DFT results

HSE06 hybrid DFT gives Sn2Sc2Te5 (space group P-3m1) a computed band gap of 0.43 eV.
PBE0 gives ordered InP0.8Sb0.2 (space group I-4m2) (+1.5% uniaxial strain along [001]) a computed band gap of 1.22 eV.
r2SCAN meta-GGA predicts that Y6WO12 (space group R-3) has a computed band gap of 3.44 eV.
HSEsol predicts that HfSn2S4Se2 (space group P-3m1) has a computed band gap of 1.45 eV.
DFT (PBEsol) gives Mo15Sn2Se19 (space group R-3c) (-3% biaxial strain in the (0001) plane, other dimensions held) a computed band gap of 0.00 eV.
In experiments on BiOF (P4/nmm), the band gap is 3.4 eV. HSE06+D3 gives BiOF (space group R-3m) a computed band gap of 4.32 eV.
r²SCAN+D3(BJ) gives C14F8S2 (space group P21/c) a computed band gap of 2.96 eV.
GW (G₀W₀@PBEsol) gives MnCo (space group R-3m) (remark: not the ground state; doubtful) a computed band gap of 0.00 eV.